First-principles data

With rMS-RPBEl, we obtain for NaLa2TaO6 (P21/c) (+2% uniaxial strain along [100]) a calculated lowest direct band-gap energy E$_{dir}$ of 4.391 eV.
With HSE, we obtain for KNaTiF6 (P312) an E$_f$ of -3.39 eV per atom.